Formula & Space group & Functional & Result \\
\hline
AuCa$_8$Zn$_2$ & C2/m & r2SCAN & mean atoms-in-molecules (AIM) basin volume for Ca 19.8 Å³; mean atoms-in-molecules (AIM) basin volume for Au 65.5 Å³; mean atoms-in-molecules (AIM) basin volume for Zn 60.9 Å³ \\
Mg3AgGa2 & P4/mmm & r2SCAN & mean atoms-in-molecules (AIM) basin volume for Mg 6.5 Å³; mean atoms-in-molecules (AIM) basin volume for Ag 30.3 Å³; mean atoms-in-molecules (AIM) basin volume for Ga 30.5 Å³ \\
MnSbSe$_5$Sr$_2$ & Cmc2$_1$ & r²SCAN+rVV10 & mean atoms-in-molecules (AIM) basin volume for Sr 19.2 Å³; mean atoms-in-molecules (AIM) basin volume for Mn 13.6 Å³; mean atoms-in-molecules (AIM) basin volume for Sb 22.5 Å³; mean atoms-in-molecules (AIM) basin volume for Se 33.0 Å³ \\
Ag$_5$Ba$_6$Zn & Cmmm & r2SCAN & mean atoms-in-molecules (AIM) basin volume for Ba 30.4 Å³; mean atoms-in-molecules (AIM) basin volume for Ag 38.0 Å³; mean atoms-in-molecules (AIM) basin volume for Zn 35.9 Å³ \\